Calculated properties

When Lu on Hf's site next to Si on Hf's site in monoclinic HfO2 (space group P21/c) (charge -1, C1 symmetry) is calculated with DFT-r2SCAN, the ⟨d(Si–O)⟩ over 3 O neighbors of the defect Si is 1.662 Å and the total spin moment m_spin is 0 Bohr magnetons.

When the reaction Hf(NMe2)4 → C8H23HfN4* + H* (by C-H scission; Hf(NMe2)4 = tetrakis(dimethylamido)hafnium) at a full inhibitor layer of trimethoxy(phenyl)silane (bound by SiPh(OMe)3 → SiC9H13O3* + ½ H2; 1.3 per nm²), less one molecule per cell, on bare W(110) slab (10 Pa gas pressure, 1.48 nm² cell) is calculated with transition-state theory on r2SCAN+rVV10 (remark: not checked against measurements; with estimated vibrations), the Arrhenius activation energy of the reaction from the adsorbed state at 250 °C is 0.31 eV, the log10(A / s⁻¹) for the reaction from the adsorbed state at 250 °C is 13.1, the log10 of the forward rate constant from the adsorbed state (s⁻¹) at 250 °C is 10.1, the base-10 logarithm of the reverse rate coefficient in s⁻¹ at 250 °C is -2.1 and the log10 of the reaction probability at 250 °C is 0.0.

When a Hf atom (bonded to 4 O at 2.03 to 2.15 Å and 2 W at 3.18 to 3.39 Å; 2.2 Å into the orthorhombic Hf0.5Zr0.5O2 from the electrode's outer plane that the polarization points towards) in a stack of W(001)/orthorhombic Hf0.5Zr0.5O2/W(001) stack is calculated with r2SCAN ΔSCF (remark: atoms' shifts narrowly missed their lab check; one small model of the interface; the oxide's binding energies are probably too high), the Hf 4f binding energy relative to gas-phase HfF4 (solid referenced to the Fermi level, gas to the vacuum level) is -9.35 eV.

When interstitial H in amorphous In-Ga-Zn oxide (In:Ga:Zn = 5:1:3) is calculated with DD-PBE0 (remark: a learned potential made the glass; leaves out levels buried in the valence band), the std. dev. over sites of the occupied H KS level, charge -1 is 0.22 eV.

We ran transition-state theory on HSE06-D3(BJ)//r2SCAN+rVV10 on the reaction SbH3(g) → SbH2* + H* (dissociative adsorption) at two bonded surface atoms (bare Si and bare Si) on otherwise H-covered Si(110) (1.25 nm² cell) (remark: r2SCAN+rVV10 missed its lab check on barriers) and found that its log10 of the rate constant in s⁻¹ from the adsorbed state at 1000 °C is 11.6.

We ran DFT-PBEsol on polar orthorhombic (Pca21) ZrO2 with Ta on 6.25% of the cation sites and N on 3.12% of the anion sites (stress-free, Zr30Ta2O62N2 SQS supercell, one configuration) (remark: not checked against measurements) and found that its ε_∞ (mean) is 5.70.

When the reaction Ru(Me-amd)2(CO)2* + O* → Ru(Me-amd)(CO)2* + CH3NC(CH3)(O)NCH3* on Ru(0001) (Me-amd: N,N'-dimethylacetamidinate) is calculated with r2SCAN+rVV10//rev-vdW-DF2 (remark: this method puts whole depositions too far uphill), the ΔE of reaction with adsorbates at infinite separation is -0.52 eV.

We ran DFT-r2SCAN on N on O's site next to a vacancy of Y in cubic Y2O3 (space group Ia-3) (in its lowest form at each charge) (remark: its two charges lie on unlike sites or axes; not checked against measurements) and found that its (0/+) defect level above the top of the valence band is 1.59 eV, its dε(+1/0)/dP, referenced to the VBM is 27 meV/GPa and its pressure coefficient of the energy separation from the (+1/0) level up to the CBM is 0 meV/GPa.